When TiSn₂ (Fddd) (fixed MoSn₂ cell) is calculated with SCAN+rVV10, the near-Fermi-level density of states (DOS, window half-width ≈ 0.4 eV) is 0.666 states/eV per atom.